Computed values

hexagonal Lu2CN2O2 (No. 194) | PBEsol | me*: 0.62 m_e
RaSrSe2 (R-3m) | r2SCAN | me*: 0.42 m_e
rhombohedral ZnSnBr6 (No. 148) | r2SCAN | me*: 0.37 m_e
rhombohedral BaMgC2O6 (No. 148) | OFR2 | me*: 1.10 m_e